Calculations on Ni5O8 [C2/m] (at 300 K) with r²SCAN+U yield a median speed (heat carriers along the worst direction) of 2.5 km/s and a median lifetime (heat carriers along the worst direction) of 40 ps.
With r²SCAN+U, we obtain for AgFeF5 [C2/c] (at 300 K) a median speed (heat carriers along the best direction) of 1.8 km/s and a median lifetime (heat carriers along the best direction) of 1.4 ps.
With r2SCAN meta-GGA, we obtain for Cs2Al2Sb2O7 [P-3m1] (at 600 K) a median speed (heat carriers along the best direction) of 1.9 km/s and a median lifetime (heat carriers along the best direction) of 4.7 ps.
With r2SCAN meta-GGA, we obtain for CuSO4 (copper sulphate) [C2/c] (at 300 K) a median speed (heat carriers along the worst direction) of 1.6 km/s and a median lifetime (heat carriers along the worst direction) of 11 ps.
With r²SCAN+rVV10, we obtain for CsTbCdTe3 [Cmcm] (at 300 K) a median speed (heat carriers along the worst direction) of 0.70 km/s and a median lifetime (heat carriers along the worst direction) of 15 ps.
Calculations on ordered Ga0.5Al0.5O [R-3m] (at 300 K) with r2SCAN meta-GGA (remark: These force constants put the top of the spectrum at 736 cm⁻¹, where frozen waves give 822, so the fit is doubtful) yield a median speed (heat carriers along the worst direction) of 4.1 km/s and a median lifetime (heat carriers along the worst direction) of 46 ps.
With r²SCAN+U, we obtain for NiPtIrO6 [P-31c] (at 300 K) a median speed (heat carriers along the best direction) of 2.0 km/s and a median lifetime (heat carriers along the best direction) of 18 ps.
With r2SCAN meta-GGA, we obtain for Ba2Cu(BO3)2 [C2/m] (at 300 K) a median speed (heat carriers along the worst direction) of 1.5 km/s and a median lifetime (heat carriers along the worst direction) of 7.0 ps.
Calculations on Sr3In2As4 [Pnnm] (at 300 K) with r²SCAN+rVV10 yield a median speed (heat carriers along the best direction) of 1.8 km/s and a median lifetime (heat carriers along the best direction) of 11 ps.
Calculations on ordered MoTe0.5Se1.5 [P-6m2] (at 300 K) with r²SCAN+rVV10 yield a median speed (heat carriers along the worst direction) of 1.4 km/s and a median lifetime (heat carriers along the worst direction) of 130 ps.
With r2SCAN meta-GGA, we obtain for Ta2O5 (tantalum(V) oxide) [Cmcm] (at 300 K) a median speed (heat carriers along the worst direction) of 1.8 km/s and a median lifetime (heat carriers along the worst direction) of 14 ps.
With r2SCAN meta-GGA, we obtain for AuInS2 [R-3m] (at 300 K) a median speed (heat carriers along the best direction) of 2.2 km/s and a median lifetime (heat carriers along the best direction) of 43 ps.
With r2SCAN meta-GGA, we obtain for Sm2Ta2O7Cl2 [C2/m] (at 600 K) a median speed (heat carriers along the best direction) of 2.4 km/s and a median lifetime (heat carriers along the best direction) of 2.5 ps.
With r²SCAN+rVV10, we obtain for Ta3SBr7 [Cm] (at 300 K) a median speed (heat carriers along the best direction) of 1.9 km/s and a median lifetime (heat carriers along the best direction) of 23 ps.
With r²SCAN+U, we obtain for CaW2O6 [C2/m] (at 300 K) a median speed (heat carriers along the worst direction) of 1.5 km/s and a median lifetime (heat carriers along the worst direction) of 14 ps.
With r2SCAN meta-GGA, we obtain for CsAlF4 (caesium tetrafluoroaluminate) [P-62m] (at 300 K) a median speed (heat carriers along the best direction) of 2.3 km/s and a median lifetime (heat carriers along the best direction) of 0.95 ps.
Calculations on CeCrS3 [Pnma] (at 300 K) with r2SCAN meta-GGA yield a median speed (heat carriers along the best direction) of 1.9 km/s and a median lifetime (heat carriers along the best direction) of 6.5 ps.
Calculations on Mg2OS [Pmmn] (at 600 K) with r2SCAN meta-GGA yield a median speed (heat carriers along the worst direction) of 3.2 km/s and a median lifetime (heat carriers along the worst direction) of 2.4 ps.
With r²SCAN+rVV10, we obtain for WMo3Te4S4 [P-6m2] (at 300 K) a median speed (heat carriers along the worst direction) of 1.5 km/s and a median lifetime (heat carriers along the worst direction) of 100 ps.
Calculations on CsP7 [Pbcm] (at 300 K) with r²SCAN+rVV10 yield a median speed (heat carriers along the best direction) of 1.3 km/s and a median lifetime (heat carriers along the best direction) of 4.1 ps.
With r²SCAN+rVV10, we obtain for K2CuNbS4 [Fddd] (at 300 K) a median speed (heat carriers along the worst direction) of 1.4 km/s and a median lifetime (heat carriers along the worst direction) of 8.5 ps.
Calculations on SrBiO2Cl [Cmcm] (at 600 K) with r2SCAN meta-GGA yield a median speed (heat carriers along the worst direction) of 1.5 km/s and a median lifetime (heat carriers along the worst direction) of 5.5 ps.
With r²SCAN+rVV10, we obtain for GaRhSe3 [Pnma] (at 600 K) a median speed (heat carriers along the best direction) of 1.8 km/s and a median lifetime (heat carriers along the best direction) of 13 ps.
With r²SCAN+U+rVV10, we obtain for Sr4Mn3O8Cl2 [I4/mmm] (at 600 K) a median speed (heat carriers along the worst direction) of 1.9 km/s and a median lifetime (heat carriers along the worst direction) of 4.8 ps.
With r2SCAN meta-GGA, we obtain for SrVO3Cl [Pnma] (at 600 K) a median speed (heat carriers along the worst direction) of 1.9 km/s and a median lifetime (heat carriers along the worst direction) of 1.7 ps.
Calculations on protoenstatite (magnesium metasilicate) (at 600 K) with r2SCAN meta-GGA yield a median speed (heat carriers along the worst direction) of 2.6 km/s and a median lifetime (heat carriers along the worst direction) of 1.2 ps.
Calculations on PbSb2O6 (lead metaantimonate) [P-31m] (at 600 K) with r2SCAN meta-GGA yield a median speed (heat carriers along the best direction) of 1.8 km/s and a median lifetime (heat carriers along the best direction) of 1.5 ps.
With r²SCAN+rVV10, we obtain for MgGa2Te4 [R-3m] (at 300 K) a median speed (heat carriers along the best direction) of 1.4 km/s and a median lifetime (heat carriers along the best direction) of 17 ps.
Calculations on TlBS2 [R-3m] (at 300 K) with r2SCAN meta-GGA yield a median speed (heat carriers along the worst direction) of 1.3 km/s and a median lifetime (heat carriers along the worst direction) of 11 ps.
With r²SCAN+rVV10, we obtain for Ba2ScGaSe5 [Cmc2_1] (at 600 K) a median speed (heat carriers along the best direction) of 1.4 km/s and a median lifetime (heat carriers along the best direction) of 4.4 ps.
With r2SCAN meta-GGA, we obtain for AgSi2BO6 [C2/c] (at 600 K) a median speed (heat carriers along the worst direction) of 1.8 km/s and a median lifetime (heat carriers along the worst direction) of 0.41 ps.
With r2SCAN meta-GGA, we obtain for Zn3ScGaO6 [R3m] (at 300 K) a median speed (heat carriers along the best direction) of 2.2 km/s and a median lifetime (heat carriers along the best direction) of 22 ps.